DFT results

amorphous In-Zn oxide (In:Zn = 1:5), Zn atom (bonded to 4 O at 1.94 to 1.98 Å), defect-free, quenched sample 6 by r2SCAN with semicore states (remark: such values missed their lab check; a learned potential made the glass) => quadrupole coupling C_Q of ⁶⁷Zn 9.5 MHz
amorphous gallium zinc oxide with an atomic Ga:Zn ratio of 1:5, Zn atom (bonded to 4 O; 3.04 Å from the defect) at interstitial H (charge -1; as H on metal; nearest metals Zn at 1.6 Å, Zn at 1.8 Å, Zn at 3.0 Å, Zn at 3.0 Å and Zn at 3.2 Å) by r²SCAN (remark: such values missed their lab check; a learned potential made the glass; usually not the lowest form at this charge) => quadrupole coupling C_Q of ⁶⁷Zn 32.7 MHz, field-gradient asymmetry η 0.53
amorphous indium zinc oxide with an atomic In:Zn ratio of 1:2, Zn atom (bonded to 4 O; 2.78 Å from the defect) at interstitial H (charge -1; as H on metal; nearest metals Zn at 1.8 Å, In at 2.0 Å, Zn at 2.8 Å, Zn at 3.0 Å and In at 3.0 Å) by r²SCAN (remark: such values missed their lab check; a learned potential made the glass; usually not the lowest form at this charge) => quadrupole coupling C_Q of ⁶⁷Zn 15.6 MHz, field-gradient asymmetry η 0.56
amorphous mixed oxide of indium, gallium and zinc in the atomic proportions 2:1:3, Zn atom (bonded to 4 O; to 3 O without the defect; 3.43 Å from the defect) at an O vacancy (charge +2; the missing O was bonded to 1 Ga and 2 Zn; nearest metals Zn at 2.0 Å, Ga at 2.4 Å, Zn at 2.7 Å, Zn at 2.8 Å and Ga at 3.3 Å) by HSE06 on r2SCAN geometries (remark: such values missed their lab check; a learned potential made the glass; includes a lasting rearrangement of the glass) => quadrupole coupling C_Q of ⁶⁷Zn 38.6 MHz
amorphous mixed oxide of indium, gallium and zinc in the atomic proportions 5:1:6, Zn atom (bonded to 4 O at 1.89 to 2.04 Å), undefected host, quenched structure no. 7 by r2SCAN with semicore states (remark: such values missed their lab check; a learned potential made the glass) => quadrupole coupling C_Q of ⁶⁷Zn 20.7 MHz
amorphous mixed oxide of indium, gallium and zinc in the atomic proportions 1:3:6, Zn atom (neighbours O at 1.91, 1.98, 2.01 and 2.04 Å; nearest metal Ga at 2.87 Å; 2.41 Å from the defect) at interstitial H (charge +1; as a hydroxyl; nearest metals Zn at 2.4 Å, Zn at 2.4 Å, Zn at 2.5 Å, In at 2.8 Å and Ga at 2.8 Å) by r²SCAN (remark: such values missed their lab check; a learned potential made the glass; includes a lasting rearrangement of the glass) => quadrupole coupling C_Q of ⁶⁷Zn -20.9 MHz, field-gradient asymmetry η 0.71
amorphous Ga-Zn oxide (Ga:Zn = 1:1), Zn atom (neighbours O at 1.86, 2.02, 2.16 and 2.18 Å; nearest metal Zn at 2.87 Å; 2.42 Å from the defect) at an O vacancy (charge +2; the missing O was bonded to 1 Ga and 2 Zn; nearest metals Zn at 1.9 Å, Ga at 2.4 Å, Zn at 2.4 Å, Ga at 2.7 Å and Zn at 2.8 Å) by HSE06 on r2SCAN geometries (remark: such values missed their lab check; a learned potential made the glass; the sign means little, as η is near 1) => quadrupole coupling C_Q of ⁶⁷Zn 39.1 MHz, field-gradient asymmetry η 0.96
amorphous gallium zinc oxide with an atomic Ga:Zn ratio of 2:1, Zn atom (bonded to 4 O; 3.39 Å from the defect) at an O vacancy holding one H (charge +1; as H on metal; the missing O was bonded to 2 Ga and 1 Zn; nearest metals Ga at 1.6 Å, Zn at 1.9 Å, Ga at 2.1 Å, Zn at 3.4 Å and Zn at 3.7 Å) by r²SCAN (remark: such values missed their lab check; a learned potential made the glass) => quadrupole coupling C_Q of ⁶⁷Zn 38.6 MHz, field-gradient asymmetry η 0.38
amorphous gallium zinc oxide with an atomic Ga:Zn ratio of 5:1, Zn atom (bonded to 4 O; to 5 O without the defect; 2.39 Å from the defect) at an O vacancy with one H 2.2 Å away (charge -1; as H on metal; the missing O was bonded to 2 Ga and 1 Zn; the metals nearest to the vacant site are Ga at 1.4 Å, Ga at 1.6 Å, Zn at 2.4 Å, Ga at 2.7 Å and Zn at 3.1 Å) by r²SCAN (remark: such values missed their lab check; a learned potential made the glass; metals trap two of the electrons) => quadrupole coupling C_Q of ⁶⁷Zn 30.6 MHz, field-gradient asymmetry η 0.15
amorphous mixed oxide of indium, gallium and zinc in the atomic proportions 1:2:1, Zn atom (bonded to 4 O; 2.10 Å from the defect) at an O vacancy with one H 3.3 Å away (charge -1; as H on metal; the missing O was bonded to 2 Ga and 1 Zn; the metals nearest to the vacant site are In at 1.5 Å, Ga at 1.8 Å, Zn at 2.1 Å, In at 3.2 Å and Ga at 3.3 Å) by LAK on r2SCAN geometries (remark: such values missed their lab check; a learned potential made the glass; metals trap two of the electrons, and in HSE06 such forms are almost never as stable as charge +1) => quadrupole coupling C_Q of ⁶⁷Zn -34.4 MHz
low-density non-crystalline InGaZnO4 (mass density 5.53 g/cm³), Zn atom (neighbours O at 1.91, 1.96 and 2.17 Å; H at 1.59 Å; nearest metal In at 2.96 Å; 1.59 Å from the defect) at two interstitial H from a split H2 (charge 0; as one H on metal and a hydroxyl; the metals nearest to either H are Zn at 1.6 Å, Ga at 2.4 Å, Zn at 2.5 Å, Ga at 2.6 Å and Zn at 2.7 Å) by HSE06 on r2SCAN geometries (remark: such values missed their lab check; a learned potential made the glass) => quadrupole coupling C_Q of ⁶⁷Zn 37.7 MHz, field-gradient asymmetry η 0.45
amorphous indium zinc oxide with an atomic In:Zn ratio of 1:3, Zn atom (bonded to 4 O; 3.83 Å from the defect) at an O vacancy (charge +2; the missing O was bonded to 2 In and 1 Zn; nearest metals In at 2.4 Å, In at 2.4 Å, Zn at 2.7 Å, Zn at 3.0 Å and Zn at 3.4 Å) by HSE06 on r2SCAN geometries (remark: such values missed their lab check; a learned potential made the glass) => quadrupole coupling C_Q of ⁶⁷Zn -33.8 MHz